According to optB88-vdW//r2SCAN+rVV10, the reaction Rh(acac)3 → Rh(acac)2* + acac* (Rh(acac)3 = tris(acetylacetonato)rhodium) on bare TiN(100) (1.78 nm² cell) (remark: not checked against measurements) has an energy change of reaction from isolated reactants to adsorbed products of -3.69 eV.
According to ωB97M-V//r2SCAN+rVV10, the reaction [C4H9S]* + HfCl4 → Cl* + [C4H9S]HfCl3 at a full inhibitor layer of butanethiol (bound by BuSH + NH2* → C4H9S* + NH3; 3.8 per nm²) on aminated monoclinic HfO2(001), with 3.8 bridging NH2 and 3.8 bridging OH per nm² (1.06 nm² cell) (remark: not checked against measurements; the slab has a lower form) has an overall reaction energy, separated reactants to separated products of 0.90 eV.
According to rev-vdW-DF2//r2SCAN+rVV10, the reaction Ru(EtCp)2 → C14H17Ru* + H* (by C-H scission; Ru(EtCp)2 = bis(ethylcyclopentadienyl)ruthenium) at a full inhibitor layer of butanoic acid (bound by nPrCOOH → C4H7O2* + ½ H2; 6.1 per nm²), less one molecule per cell, on bare Cu(111) (1.48 nm² cell) (remark: not checked against measurements; the inhibitors move aside, over an unknown barrier) has an energy change of reaction from isolated reactants to adsorbed products of 1.66 eV.
At the r2SCAN+rVV10 level, the reaction [C7H5O2]* + MoO2Cl2 → Cl* + [C7H5O2]MoO2Cl at a full inhibitor layer of benzoic acid (bound by PhCOOH + OH* → C7H5O2* + H2O; 3.4 per nm²) on non-crystalline SiO<sub>2</sub> with 4.1 surface OH groups per square nanometer (1.45 nm² supercell) (remark: not checked against measurements; one patch of a glass that a learned potential made; the by-product is still bonded; the slab has a lower form) shows an energy change on going from the separated reactants to an intermediate that retains the by-product of 0.50 eV.
According to optB88-vdW//r2SCAN+rVV10, the reaction MoCl5 → MoCl4* + Cl* at a full inhibitor layer of octylphosphonic acid (bound by OctPO3H2 → PC8H18O3* + ½ H2; 5.4 per nm²), less one molecule per cell, on clean W(110) (1.48 nm² supercell) (remark: not checked against measurements; includes a rearrangement of the surface; other bonds change too; the inhibitors move aside, over an unknown barrier; the reference layer relaxed to a lower form) has an energy change of reaction from isolated reactants to adsorbed products of -2.95 eV.
According to r2SCAN+rVV10, the reaction [C4H9S]* + Ru(tmm)(CO)3 → [C4H9S]Ru(tmm)(CO)2* + CO (Ru(tmm)(CO)3 = tricarbonyl(trimethylenemethane)ruthenium) at a full inhibitor layer of butanethiol (bound by BuSH + NH2* → C4H9S* + NH3; 3.4 per nm²) on Si(100)-(2×1):NH<sub>2</sub>,H (one pair per dimer, NH<sub>2</sub> confined to one side of the dimer row) (1.18 nm² supercell) (remark: not checked against measurements) has an energy change of reaction from isolated reactants to adsorbed products of 0.87 eV and an overall reaction energy, separated reactants to separated products of 0.88 eV.
According to rev-vdW-DF2//r2SCAN+rVV10, the reaction HfCp(NMe2)3 → Hf(NMe2)3* + C5H5* (HfCp(NMe2)3 = (cyclopentadienyl)tris(dimethylamido)hafnium) on Ru(0001) with a (2×2) overlayer of 0.25 ML O in hcp hollow sites (1.01 nm² supercell) (remark: not checked against measurements) has an E(adsorbed products) − E(separated reactants), with the surface annealed of -2.48 eV.
At the optB88-vdW//r2SCAN+rVV10 level, the reaction PCl3 → PCl2* + Cl* on Ge(100)-(2×1), with one H on each dimer atom (1.28 nm² cell) (remark: not checked against measurements; other bonds change too) shows an energy change of reaction from isolated reactants to adsorbed products of -0.52 eV.
At the rev-vdW-DF2//r2SCAN+rVV10 level, the reaction MoO2Cl2 → MoO2Cl* + Cl* at a full inhibitor layer of butyltrihydroxysilane (bound by Si(nBu)(OH)3 → SiC4H11O3* + ½ H2; 5.2 per nm²) on bare Mo(110) (1.54 nm² cell) (remark: not checked against measurements; includes a rearrangement of the surface; the inhibitors move aside, over an unknown barrier; the reference layer relaxed to a lower form) shows an energy change of reaction from isolated reactants to adsorbed products of 0.93 eV.
At the r2SCAN+rVV10 level, the reaction Ru(EtCp)2 → C14H17Ru* + H* (by C-H scission; Ru(EtCp)2 = bis(ethylcyclopentadienyl)ruthenium) on H-covered Co(0001) (1 ML, fcc sites) (0.84 nm² supercell) (remark: not checked against measurements) shows an energy change of reaction from isolated reactants to adsorbed products of 0.96 eV.
According to rev-vdW-DF2//r2SCAN+rVV10, the reaction C4H7O* + H2 → butanal + H* at a full inhibitor layer of butanal (bound by butanal → C4H7O* + ½ H2; 5.4 per nm²) on clean Pt(111) (1.67 nm² supercell) (remark: r2SCAN+rVV10 missed its lab check on layers' densities and losses) has an overall reaction energy, separated reactants to separated products of 0.47 eV.
At the rev-vdW-DF2//r2SCAN+rVV10 level, the reaction O-H* + Ru(EtCp)2 → O-Ru(EtCp)* + EtCpH (Ru(EtCp)2 = bis(ethylcyclopentadienyl)ruthenium) at a full inhibitor layer of pyridine (bound by pyridine → C5H4N* + H*; 2.0 per nm²), less one molecule per cell, on amorphous MoO<sub>3</sub> with 4.1 × 10¹⁴ OH/cm² (model of Mo native oxide) (1.46 nm² supercell) (remark: not checked against measurements; a structure isn't fully relaxed; one patch of a glass that a learned potential made) shows an energy change of reaction from isolated reactants to adsorbed products of 0.10 eV.
According to r2SCAN+rVV10, the reaction Mo(PhEt)* + H2 → MoH(PhEt·H)* on amorphous WO3 with 4.1 OH per nm² (a model of tungsten's native oxide), carrying the product of Mo(PhEt)2 → Mo(PhEt)* + PhEt (1.46 nm² cell) (remark: not checked against measurements; one patch of a glass that a learned potential made; the precursor's own reaction is doubtful) has an energy change of reaction from isolated reactants to adsorbed products of 0.14 eV.
At the RPBE//r2SCAN+rVV10 level, the reaction Ru(chd)(CO)3 → RuC9H8O3* (in which its C bonds to the surface's N; Ru(chd)(CO)3 = tricarbonyl(1,3-cyclohexadiene)ruthenium) on bare cubic-phase TaN(100) with a distortion (1.54 nm² supercell) (remark: not checked against measurements; a structure isn't fully relaxed; its electronic state is in doubt; the ideal slab's distortion is peculiar to this cell) shows an energy change of reaction from isolated reactants to adsorbed products of -0.23 eV.
At the HSE06-D3(BJ)//r2SCAN+rVV10 level, the reaction [C2H3O2]* + MoO2(acac)2 → acac* + [C2H3O2]MoO2(acac)* (MoO2(acac)2 = bis(acetylacetonato)dioxomolybdenum) at a full inhibitor layer of acetic acid (bound by AcOH + OH* → C2H3O2* + H2O; 5.4 per nm²) on non-crystalline Al<sub>2</sub>O<sub>3</sub> with 7.2 surface OH groups per square nanometer (1.11 nm² supercell) (remark: not checked against measurements; one patch of a glass that a learned potential made; the reference layer relaxed to a lower form; the slab has a lower form) shows an energy change of reaction from isolated reactants to adsorbed products of 0.50 eV.
At the rev-vdW-DF2//r2SCAN+rVV10 level, the reaction Ge-H* + MoF6 → Ge-MoF5* + HF on H-terminated Si<sub>0.5</sub>Ge<sub>0.5</sub>(100)-(2×1) (one H per dimer atom) (1.22 nm² supercell) (remark: not checked against measurements; one random arrangement of the alloy) shows an energy change of reaction from isolated reactants to adsorbed products of 0.16 eV, an overall reaction energy, separated reactants to separated products of 0.26 eV and a by-product desorption energy of 0.10 eV.
At the r2SCAN+rVV10 level, the reaction MoF6 → MoF5(Cl)* + F* (in which the surface's Si-Cl bond parts, with what it took from the surface in brackets) on β-Si3N4(0001) with 6.0 Cl and 6.0 NH per nm² (1.50 nm² cell) (remark: not checked against measurements; a product has no bond to the surface, and might desorb) shows an energy change of reaction from isolated reactants to adsorbed products of -0.72 eV.
According to HSE06-D3(BJ)//r2SCAN+rVV10, the reaction N-H* + MoOCl4 → N-MoOCl3* + HCl on AlN(0001), with NH2 on three in four of the top Al atoms and NH3 on the rest (1.00 nm² cell) (remark: not checked against measurements; the polar slab has an unscreened field) has an overall reaction energy, separated reactants to separated products (annealed surface) of -1.38 eV.
At the r2SCAN+rVV10 level, the reaction [C4H9S]* + Hf(NMe2)4 → NMe2* + [C4H9S]Hf(NMe2)3 (Hf(NMe2)4 = tetrakis(dimethylamido)hafnium) at a full inhibitor layer of butanethiol (bound by BuSH → C4H9S* + H*; 2.5 per nm²), less one molecule per cell, on bare TiC(100) (1.21 nm² cell) (remark: not checked against measurements) shows an energy change of reaction from isolated reactants to adsorbed products of -0.87 eV.